Simulation summary

compound & symmetry & system & functional & lattice constant a [Å] & lattice constant c [Å] & density [g/cm³] & mean distance to the nearest neighbour [Å] & shortest distance from Te to its first shell of neighbours [Å] & longest distance from Te to its first shell of neighbours [Å] \\
\hline
Bi3SbS2Te4 & R3m & -3.6% biaxial strain in the (0001) plane & HSE06+D3 & 4.056 & 62.82 & 7.365 & 2.923 & 2.974 & 3.215 \\